LiYbAg$_{2}$SbP (P$\bar{3}$m1, trigonal), 2 + 2 superlattice by r2SCAN meta-GGA (remark: doubtful) → formation energy from the elements -0.6 eV per atom
SnPbSb2O4Cl2 (Amm2) by r2SCAN meta-GGA → formation energy from the elements -1.4 eV per atom
YZrCo$_{2}$Al (Imm2, orthorhombic) by DFT-LDA (remark: doubtful: it includes the strain energy of another functional's geometry) → formation energy from the elements -0.4 eV per atom
LiCuGeSe$_{3}$ (P1, triclinic), 1 + 1 superlattice by TM (remark: doubtful: it includes the strain energy of another functional's geometry) → formation energy from the elements -0.5 eV per atom